DFT results

Calculations on the neutral Pd vacancy (VPd) (site 5 of 5) in Sc3Pd12Sb [P4/mmm] (32-atom cell, μi = μi(pure element)) with r²SCAN+SOC (remark: doubtful: it includes the strain energy of another functional's geometry) yield a defect formation energy of 1.31 eV.
With hybrid DFT (HSE06), we obtain for a neutral N interstitial in Ba2ZnNAs [P21/m] (30-atom cell, from the pure elements) (remark: doubtful: it includes the strain energy of another functional's geometry) a defect formation energy of 0.81 eV.
With DFT (r2SCAN), we obtain for a neutral C interstitial in Sn2Ge3C [Cm] (30-atom cell, from the pure elements) a defect formation energy of 1.26 eV.
Calculations on neutral antisite Zn on the Ti sublattice (ZnTi) (14-fold site) in Ti4ZnN2 [Cmcm] (42-atom cell, μi = μi(pure element)) with DFT-PBEsol yield a defect formation energy of 2.09 eV.
With hybrid DFT (HSE06), we obtain for the neutral La vacancy (VLa) (16-fold site) in La3Pt7Ag2 [C2/m] (36-atom cell, μi = μi(pure element)) (remark: doubtful: it includes the strain energy of another functional's geometry) a defect formation energy of 2.57 eV.
Calculations on neutral antisite Mg on the Cd sublattice (MgCd) (site 3 of 4) in MgCd2SeTe2 [Cm] (36-atom cell, μi = μi(pure element)) with PET-MAD-S 1.6 (machine-learned potential) yield a defect formation energy of -1.19 eV.
With PET-OMat-S (machine-learned potential), we obtain for neutral antisite Au on the Mg sublattice (AuMg) in Mg2RhAu4 [I4/mmm] (28-atom cell, μi = μi(pure element)) a defect formation energy of 1.58 eV.
Calculations on a neutral B interstitial in Ti2PtSi2 [P4/mbm] (30-atom cell, from the pure elements) with hybrid DFT (HSE06) (remark: doubtful: it includes the strain energy of another functional's geometry) yield a defect formation energy of 0.97 eV.
With DFT-PBEsol, we obtain for the neutral C vacancy (VC) (site 1 of 2) in Hf4C3O [Cmmm] (32-atom cell, μi = μi(pure element)) a defect formation energy of 2.91 eV.
Calculations on the neutral Cl vacancy (VCl) (4-fold site) in KMgCl3 [P4/mbm] (40-atom cell, μi = μi(pure element)) with r²SCAN+rVV10 yield a defect formation energy of 4.93 eV.
With hybrid DFT (HSE06), we obtain for a neutral O vacancy (site 2 of 2) in LaY3O6 [R3] (30-atom cell, from the pure elements) (remark: doubtful: it includes the strain energy of another functional's geometry) a defect formation energy of 6.61 eV.
With optPBE-vdW, we obtain for neutral antisite Ga on the Mg sublattice (GaMg) in MgLaCuGa [F-43m] (32-atom cell, μi = μi(pure element)) (remark: doubtful: it includes the strain energy of another functional's geometry) a defect formation energy of 0.13 eV.
Calculations on the neutral Pt vacancy (VPt) in D019 Co3Pt (supercell of 24 atoms, under platinum-rich conditions) with DFT (r2SCAN) yield a defect formation energy of 2.58 eV.
Calculations on neutral antisite As on the In sublattice (AsIn) (site 1 of 3) in In3Al3P5As [P1] (24-atom cell, μi = μi(pure element)) with SevenNet-l3i5+D3(BJ) (machine-learned potential) yield a defect formation energy of 1.30 eV.
Calculations on neutral antisite Sb on the Al sublattice (SbAl) (next to 1 As and 3 Sb) in Ga3Al3AsSb5 [Pm] (24-atom cell, μi = μi(pure element)) with DFT-PBEsol (remark: doubtful) yield a defect formation energy of 1.76 eV.
Calculations on neutral antisite Ni on the Nb sublattice (NiNb) in NbNi5 [F-43m] (supercell of 24 atoms, under niobium-rich conditions) with DFT-PBEsol yield a defect formation energy of 3.53 eV.